First-principles data

- (0001) surface of β-Si₃N₄ with 6.0 OH and 6.0 NH groups per square nanometre, reaction Ru(chd)(CO)3 → Ru(chd)(CO)2* + CO (Ru(chd)(CO)3 = tricarbonyl(1,3-cyclohexadiene)ruthenium), 1.50 nm² cell, gas at 10 Pa: transition-state theory on ωB97M-V//r2SCAN+rVV10 (remark: r2SCAN+rVV10 missed its lab check on sticking probabilities; the slab has a lower form) Arrhenius activation energy of the surface reaction starting from the adsorbed state at 250 °C 1.43 eV, lg(k/s⁻¹) for the reaction starting from the adsorbed state, 250 °C -0.6, log10(k_rev/s⁻¹) at 250 °C 9.1, log10 γ (γ = reaction probability per collision) at 250 °C -12.7
- O-terminated TiN(111) with 1 ML O on the sites of the next N layer and H on 1/3 of the O atoms, reaction O-H* + HfCp2Cl2 → O-Hf(C5H5)2Cl* + HCl (HfCp2Cl2 = dichlorobis(cyclopentadienyl)hafnium), 0.93 nm² cell, gas at 10 Pa: transition-state theory on optB88-vdW//r2SCAN+rVV10 (remark: r2SCAN+rVV10 missed its lab check on sticking probabilities; a lower path may exist) Arrhenius activation energy of the surface reaction starting from the adsorbed state at 250 °C 1.37 eV, lg(k/s⁻¹) for the reaction starting from the adsorbed state, 250 °C -1.8, log10(k_rev/s⁻¹) at 250 °C 8.0, log10 γ (γ = reaction probability per collision) at 250 °C -9.5
- methyl-functionalized amorphous SiO₂ (model of SiOCH) with 2.8 Si-CH₃/nm² and 1.4 OH/nm², reaction O-H* + Ru(EtCp)2 → O-Ru(EtCp)* + EtCpH (Ru(EtCp)2 = bis(ethylcyclopentadienyl)ruthenium) at a full inhibitor layer of benzoic acid (bound by PhCOOH + OH* → C7H5O2* + H2O; 0.7 per nm²), 1.45 nm² cell, gas at 10 Pa: transition-state theory on rev-vdW-DF2//r2SCAN+rVV10 (remark: not checked against measurements; an unconfirmed saddle; one patch of a glass that a learned potential made; the slab may have a lower form; with estimated vibrations) Arrhenius activation energy of the surface reaction starting from the adsorbed state at 250 °C 2.28 eV, lg(k/s⁻¹) for the reaction starting from the adsorbed state, 250 °C -8.8, log10(k_rev/s⁻¹) at 250 °C 8.6, log10 γ (γ = reaction probability per collision) at 250 °C -22.6
- bare Ru(0001) slab, reaction Ru(EtCp)2 → C14H17Ru* + H* (by C-H scission; Ru(EtCp)2 = bis(ethylcyclopentadienyl)ruthenium) at a full inhibitor layer of C6H6 (bound by C6H6 → C6H6*; 2.5 per nm²), less one molecule per cell,, 1.57 nm² cell, gas at 10 Pa: transition-state theory on rev-vdW-DF2//r2SCAN+rVV10 (remark: not checked against measurements; the inhibitors move aside, over an unknown barrier; with estimated vibrations) Arrhenius activation energy of the surface reaction starting from the adsorbed state at 250 °C 0.67 eV, lg(k/s⁻¹) for the reaction starting from the adsorbed state, 250 °C 6.3, log10(k_rev/s⁻¹) at 250 °C 0.5, log10 γ (γ = reaction probability per collision) at 250 °C -5.6